Task: estimate the ωB97M-V//r2SCAN+rVV10 result for the etch step (*O)3SiF + HF(g) + NH3(g) → (*O)2SiF2 + *OH + NH3(g) (HF breaking the Si-O back bond, with NH3 as the proton's relay) on hydroxylated α-cristobalite SiO2(101) with 4.9 single silanols per nm² (1.63 nm^2 surface supercell) (remark: r2SCAN+rVV10 missed its lab check on barriers; a better way to the gas may need less).
Answer: overall barrier (largest rise from any state to a later one, desorption included) 1.56 eV

Q: What does RPBE on rescaled rev-vdW-DF2 geometries give for outward H diffusion at NiAl(100) (Al-terminated) (H coverage 10.6 atoms/nm² (7 per cell), most weakly bound atom moving from its most stable subsurface site (depth ≤ 2.15 Å) to its most stable surface site, the rest staying adsorbed) (remark: not checked against measurements)?
A: The overall barrier (without zero-point energy) is 0.09 eV.

Q: What does rev-vdW-DF2//r2SCAN+rVV10 give for the reaction O-H* + BBr3 → O-BBr2* + HBr (first ligand exchange) on hydroxylated monoclinic HfO2(-111), with 2.3 terminal OH and 2.3 bridging OH per nm² (1.31 nm² cell) (remark: r2SCAN+rVV10 missed its lab check on barriers; a higher saddle may lie on the way; a lower path may exist; the path ends above the lowest product, and the step's own rise may be far lower; the products lie above the transition state; the saddle covers only a later part of the step)?
A: The overall barrier (largest rise from any state to a later one, desorption included) is 1.53 eV.

Task: estimate the HSE06-D3(BJ)//r2SCAN+rVV10 result for the ligand transfer F* + SiCl3(CH3) → Cl* + SiFCl2(CH3), which hands Cl to a top Zn atom (originally bonded to 4 F and 1 O) on fluorinated wurtzite ZnO(10-10), with 11.9 F per nm² (1.34 nm² cell) (remark: r2SCAN+rVV10 missed its lab check on barriers; a more strongly bound state lies off this path; the surface is metastable, as it has a lower form).
Answer: overall barrier (largest rise from any state to a later one, desorption included) 0.61 eV

Task: estimate the r2SCAN+rVV10 on rescaled rev-vdW-DF2 geometries result for inward diffusion of S at the ferromagnetic Ni(100) surface (1.8 S atoms/nm², from its most stable site on the surface to that 2.15 to 4.3 Å deep) (remark: not checked against measurements; the saddle leads to a state with a displaced host atom).
Answer: overall barrier (without zero-point energy) 4.39 eV

Q: What does r2SCAN+rVV10 on rescaled rev-vdW-DF2 geometries give for outward diffusion of O at the Al/Ir-terminated IrAl(110) surface (the most weakly bound atom of an adsorbed layer of 5.9 O atoms/nm² (3 per cell), with the others left on the surface, from its most stable site up to 2.15 Å deep to that on the surface) (remark: not checked against measurements; metastable, as a structure with another adatom moved lies lower; the saddle leads to a state with another adatom moved)?
A: The overall barrier (without zero-point energy) is 0.10 eV.

Task: estimate the RPBE on rescaled rev-vdW-DF2 geometries result for N out-diffusion at the Si/Ti-terminated TiSi(210) surface (axes b < c < a, 1.0 N atoms/nm², from its most stable site up to 2.15 Å deep to that on the surface) (remark: not checked against measurements; a lower route may have been missed).
Answer: overall barrier (without zero-point energy) 0.68 eV

Task: estimate the RPBE on rescaled rev-vdW-DF2 geometries result for outward F diffusion at ScSi(010) (Sc-terminated) (axes c < a < b, the most weakly bound atom of an adsorbed layer of 5.2 F atoms/nm² (3 per cell), with the others left on the surface, from its most stable site up to 2.15 Å deep to that on the surface) (remark: not checked against measurements; a lower route may have been missed; the saddle leads to a state with another adatom moved).
Answer: overall barrier (without zero-point energy) 0.13 eV

Q: What does HSE06-D3(BJ)//r2SCAN+rVV10 give for the ligand transfer F* + SiCl2(CH3)2 → Cl* + SiFCl(CH3)2, which hands Cl to a top Sc atom (originally bonded to 6 F) on ScF3(100) (6-fold coordinated site) (1.62 nm^2 surface supercell) (remark: r2SCAN+rVV10 missed its lab check on barriers; a lower path may exist; a more strongly bound state lies off this path; other bonds change too; the barrier may be largely the molecule's release from another site; the saddle covers only part of the step)?
A: The overall barrier (largest rise from any state to a later one, desorption included) is 1.00 eV.

Q: What does RPBE//r2SCAN+rVV10 give for the etch step *Ga + *NH + HF(g) + H2O(g) → *Ga-F + *NH-H + H2O(g) (HF splitting its H-F bond over Ga and NH, with H2O as the proton's relay) on (10-10) surface of GaN with one NH2 bonded to each outermost gallium atom and one H to each outermost nitrogen atom (supercell cross-section 0.99 nm²) (remark: not checked against measurements; a better way to the gas may need less; a lower path may exist)?
A: The overall barrier (largest rise from any state to a later one, desorption included) is 2.86 eV.

Task: estimate the r2SCAN+rVV10 on rescaled rev-vdW-DF2 geometries result for outward diffusion of B at the Si-terminated PtSi(011) surface (axes b < a < c, 1.3 B atoms/nm², from its most stable site up to 2.37 Å deep to that on the surface) (remark: not checked against measurements; a host atom moved far off its site; a lower route may have been missed; the saddle leads to a state with a displaced host atom).
Answer: overall barrier (without zero-point energy) 0.79 eV

Q: What does r2SCAN+rVV10 give for the etch step *TaCl + *Cl → TaCl2(g) (the Ta is an adatom, and takes Cl from the terrace) on Ta(110) whose terrace holds 0.8 Cl atoms per nm² (1.23 nm^2 surface supercell) (remark: not checked against measurements; a higher saddle may lie on the way; the open-shell product is less sure)?
A: The overall barrier (largest rise from any state to a later one, desorption included) is 6.05 eV.

Task: estimate the BEEF-vdW on rescaled rev-vdW-DF2 geometries result for N out-diffusion at the Co/Si-terminated CoSi(100) surface (nitrogen at 1.3 atoms/nm², resurfacing from the most favorable site at most 2.15 Å deep to the most favorable surface site) (remark: not checked against measurements).
Answer: overall barrier (without zero-point energy) 0.53 eV

Task: estimate the RPBE on rescaled rev-vdW-DF2 geometries result for outward diffusion of N at the Si-terminated C49-TiSi2(021) surface (axes a < c < b, 1.2 N atoms/nm², from its most stable site up to 2.37 Å deep to that on the surface) (remark: not checked against measurements; the real surface would probably be partly covered by its own adatoms).
Answer: overall barrier (without zero-point energy) 0.84 eV

Task: estimate the HSE06-D3(BJ)//r2SCAN+rVV10 result for the ligand transfer F* + AlCl2(CH3) → Cl* + AlFCl(CH3), which hands Cl to a top Al atom (originally bonded to 2 O and 2 F) on fluorinated α-Al2O3(0001), with 10.2 F per nm² (1.37 nm² cell) (remark: r2SCAN+rVV10 missed its lab check on barriers; a higher saddle may lie on the way; a lower path may exist; a more strongly bound state lies off this path; the starting site has a lower form).
Answer: overall barrier (largest rise from any state to a later one, desorption included) 1.61 eV

Q: What does RPBE//r2SCAN+rVV10 give for the ligand transfer F* + TiCl4 → Cl* + TiFCl3, which hands Cl to a top Ga atom (originally bonded to 3 F and 2 O) on (010) surface of fluorinated β-Ga2O3, 11.6 F atoms/nm² (1.37 nm^2 surface supercell) (remark: r2SCAN+rVV10 missed its lab check on barriers; a higher saddle may lie on the way; a lower path may exist; a more strongly bound state lies off this path; the saddle may be that of another motion; the surface is metastable, as it has a lower form)?
A: The overall barrier (largest rise from any state to a later one, desorption included) is 0.27 eV.

Task: estimate the r2SCAN+rVV10 on rescaled rev-vdW-DF2 geometries result for penetration of atomic oxygen into the silicon-terminated (10-12) surface of TaSi2 (θ_O = 9.8 nm⁻² (10 atoms/cell), least-bound atom, IS: lowest subsurface minimum at depth ≤ 2.15 Å, FS: lowest minimum at depth 2.15–4.3 Å, rest of the adlayer still adsorbed) (remark: not checked against measurements; the saddle leads to a state with a displaced host atom).
Answer: overall barrier (without zero-point energy) 4.20 eV

Task: estimate the rev-vdW-DF2//r2SCAN+rVV10 result for the ligand transfer F* + Si(CH3)4 → CH3* + SiF(CH3)3, which hands CH3 to a top Al atom (originally bonded to 5 F) on α-AlF3(11-20) slab (1.39 nm^2 surface supercell) (remark: r2SCAN+rVV10 missed its lab check on barriers; a more strongly bound state lies off this path).
Answer: overall barrier (largest rise from any state to a later one, desorption included) 1.07 eV

Task: estimate the BEEF-vdW on rescaled rev-vdW-DF2 geometries result for penetration of atomic carbon into the silicon-terminated (021) surface of ZrSi2 (axes c < a < b, 1.6 C atoms/nm², from the most stable surface site to the most stable site within 2.58 Å below the surface) (remark: not checked against measurements).
Answer: overall barrier (without zero-point energy) 1.68 eV

Q: What does r2SCAN+rVV10 on rescaled rev-vdW-DF2 geometries give for inward transport of H at the Al-terminated γ-TiAl(110) surface (indices of the four-atom cell, the most weakly bound atom of an adsorbed layer of 10.2 H atoms/nm² (7 per cell), with the others left on the surface, from its most stable site up to 2.15 Å deep to that 2.15 to 5 Å deep) (remark: not checked against measurements; the slab may have a lower magnetic state)?
A: The overall barrier (without zero-point energy) is 0.49 eV.

Q: What does rev-vdW-DF2 give for sulfur in-diffusion at Ti(0001) (S areal density 1.9 nm⁻², initial state: most stable surface site, final state: most stable subsurface site no deeper than 2.15 Å) (remark: not checked against measurements; magnetic, but relaxed without spin; a whole plane shifted sideways, so it may depend on the slab's size)?
A: The overall barrier (without zero-point energy) is 1.55 eV.

Task: estimate the r2SCAN+rVV10 result for the etch step *Ir + *OH + HBr(g) → *Ir-Br + H2O(g) (HBr turning OH into H2O; once the site has reacted with 1 HBr) on IrO2 (110) surface, no adsorbates (1.20 nm^2 surface supercell) (remark: not checked against measurements; a better way to the gas may need less; no saddle was found).
Answer: overall barrier (largest rise from any state to a later one, desorption included) 2.66 eV

Task: estimate the r2SCAN+rVV10 result for the reaction N-H* + TiCp(NMe2)3 → N-Ti(C5H5)(NMe2)2* + HNMe2 (first ligand exchange) on β-Si3N4(0001) surface with 6.0 NH2/nm² and 6.0 NH/nm² (slab area 1.50 nm² per cell) (remark: this method missed its lab check on barriers; includes a rearrangement after desorption).
Answer: overall barrier (largest rise from any state to a later one, desorption included) 1.52 eV

Q: What does r2SCAN+rVV10 give for the ligand transfer F* + HCl → Cl* + HF, which hands Cl to a top Ca atom (originally bonded to 7 F) on (111)-oriented CaF2 surface (1.52 nm^2 surface supercell) (remark: this method missed its lab check on barriers; a higher saddle may lie on the way; a more strongly bound state lies off this path)?
A: The overall barrier (largest rise from any state to a later one, desorption included) is 0.46 eV.